Computed values

The etch step *InCl2 + Cl2(g) → *InCl2-Cl + Cl (on 1 As and 1 In), where Cl is shared with In (Cl2 splitting its Cl-Cl bond; once the site has reacted with 2 Cl2) on clean (110) surface of In0.5Ga0.5As (cell area 1.46 nm²) was studied in RPBE//r2SCAN+rVV10 (remark: not checked against measurements; a surface atom is also pulled from its site; the alloy is an ordered stand-in; the reacting atom has left the lattice), where its product energy with respect to the separated reactants equals -1.47 eV.

The reaction N2H4 → NHNH2* + H* (dissociative adsorption) on adsorbate-free InAs(110) (surface supercell of 1.57 nm²) was studied in r2SCAN+rVV10, where its H–As distance for the bond formed in the reaction, in the product equals 1.52 Å and its N–In distance for the bond formed in the reaction, in the product equals 2.12 Å.

The (v_{O}–Cu_{Zn}) defect complex in ZnO (overall spin moment 1 μB when the defect charge is +2, 0 μB when it is +1) was studied in HISS + one-dimensional multiphonon theory with HSE06 coupling (remark: from an extrapolated curve; such values missed their lab check badly, and real capture can be far faster), where its direct MPE hole capture cross section at 300 K (initial charge +1) equals 4.8e-22 cm².

Within HSE06 (relaxed in HSE06), a-In2O3:O_i (site hosting a peroxo group at defect charge 0, one O bound to two In (2.21, 2.42 Å) and the other to three In (2.25, 2.32, 2.56 Å)) (remark: a learned potential made the glass; not checked against measurements, and a related check on crystals missed; one site in one model) is found to have a (0/-1) acceptor level below the conduction band of 0.70 eV, a (-1/-2) double acceptor level below the conduction band of 1.03 eV, a (0/-2) transition level above the valence band of 1.09 eV, a (0/-1) acceptor level above the valence band of 1.25 eV and a (-1/-2) double acceptor level above the valence band of 0.92 eV.